First-principles data

Task: estimate the r2SCAN+rVV10 result for Sc-doped wurtzite Zn₀.₆₇Mg₀.₃₃O with Sc on 12.5% of cation sites and charge-compensating vacancies on 6.25% of cation sites (stress-free, one quasi-random Zn23Mg16Sc6O48 cell).
Answer: effective coordination number of oxygen 3.8 and average bond distance of O to its bonded neighbors 1.979 Å

Task: estimate the harmonic transition-state theory on RPBE//rev-vdW-DF2 result for the reaction AlH(Cp)* → Al(Cp)* + H* on Al-terminated NiAl(100) (remark: an adsorbate's ring lies on the surface, and has nearly left its metal).
Answer: 200 °C forward rate constant, log10(k/s⁻¹) 7.4, 300 °C forward rate constant, log10(k/s⁻¹) 8.5, 400 °C forward rate constant, log10(k/s⁻¹) 9.3 and log10 of the backward rate constant in site⁻¹ s⁻¹ at 300 °C and unit coverages 8.0

Task: estimate the r2SCAN+rVV10 result for PH₃ on hydroxyl-covered monoclinic ZrO₂ (1̄11) with μ1-OH, bridging OH and H₂O densities of 2.3, 2.3 and 2.3 nm⁻², respectively (coverage 0.75 per nm², intact).
Answer: shortest bond from adsorbate P to surface Zr 2.91 Å and largest change in P-H bond length on adsorption -0.009 Å

Q: What does r2SCAN molecular dynamics give for one impact of a neutral 35 eV Ar atom on F-terminated Si(100)-(2×1) (one F per dimer atom) (incident along the normal, aimed at a point 0.1 Å from the highest atom, which is F, on a line that passes 0.11 Å from F 1.5 Å above the top and 0.60 Å from Si at the top, slab at 0 K) (remark: not checked against measurements; one trajectory, not a mean)?
A: The Ar kinetic energy after reflection is 0.39 eV, the E_f/E_i of the scattered Ar is 1.1 %, the outgoing angle of the reflected argon atom with respect to the surface normal is 29 deg and the angular deflection of the scattered argon from its initial direction is 151 deg.